DFT (r2SCAN) gives a Be–O defect pair (Be_Si–O_i) in 4H-CSi (4H polytype, charge -1, Cs symmetry, local vibrational mode: the 4th highest of 4, mostly of atoms other than the defect's O and Be, in a phonon gap) a squared amplitude of the normalized mass-weighted eigenvector on a C atom 1.93 Å from the defect Be of 0.51, a mode kinetic energy fraction on the larger contributor of 2 nearby Si atoms of 0.11, a modal KE fraction (nearby Si, lower value of 2) of 0.06 and a kinetic energy distribution (KED) fraction for the Be atom in the defect of 0.06. DFT (r2SCAN) predicts that a B–O defect pair (B_Ga–O_N) in wurtzite GaN (#186) (charge +1, Cs symmetry, local vibrational mode: the highest of 10) has a kinetic energy distribution (KED) fraction for the B atom in the defect of 0.68, a KE(N)/KE(mode) for N at 1.53 Å from defect B (higher ratio of 2 such atoms) of 0.13, a proportion of the vibrational mode's kinetic energy carried by an N neighbour 1.53 Å away from the B of the defect (lesser share of 2 such neighbours) of 0.12, a squared amplitude of the normalised mass-weighted eigenvector on one N atom at a distance of 1.54 Å from the defect B of 0.02 and an angle between the c axis and the displacement of the defect B atom of 89 deg.